Co2FeSi (space group Fm-3m, cubic), magnesium dopant on a silicon site, 1 in every 8 substituted
functional: r2SCAN
net spin magnetic moment per cell: 46 μ_B
largest atomic spin magnetic moment: 3.052 μ_B

CsAgZrF6 (space group P312, trigonal), neutral hydrogen at an interstitial site, 27 atoms per supercell
functional: LDA
net spin magnetic moment per cell: 1 μ_B
largest atomic spin magnetic moment: 0.241 μ_B

In8Te3Se3S2 (space group Pm, monoclinic), neutral sulfur antisite on the indium site (site 8 of 8), 32 atoms per supercell
functional: rVV10
net spin magnetic moment per cell: 0.925 μ_B
largest atomic spin magnetic moment: 0.299 μ_B

InGa3P2As2 (space group Pmm2, orthorhombic), neutral missing phosphorus atom (next to 2 Ga and 2 In), 32 atoms per supercell
functional: mTASK
net spin magnetic moment per cell: 1 μ_B
largest atomic spin magnetic moment: 0.111 μ_B

Mg4Zn4S5Te3 (space group P3m1, trigonal), bismuth dopant on a tellurium site (site 3 of 3), 1 in every 9 substituted
functional: DD-r2SCANH
remark: doubtful
net spin magnetic moment per cell: 0.000 μ_B
largest atomic spin magnetic moment: 0.000 μ_B

InAlSe3 (space group Cmc21, orthorhombic), neutral selenium antisite on the aluminum site, 30 atoms per supercell
functional: rVV10
net spin magnetic moment per cell: 1 μ_B
largest atomic spin magnetic moment: 0.289 μ_B

Ba2ScTaO6 (space group P4/mmm, tetragonal), neutral missing barium atom, 30 atoms per supercell
functional: PBEsol
remark: doubtful
net spin magnetic moment per cell: 0.311 μ_B
largest atomic spin magnetic moment: 0.048 μ_B

ordered In0.75Al0.25As (space group Cm, monoclinic), iron dopant on an aluminum site (site 2 of 2), 1 in every 6 substituted
functional: r2SCAN+rVV10
net spin magnetic moment per cell: 5 μ_B
largest atomic spin magnetic moment: 3.653 μ_B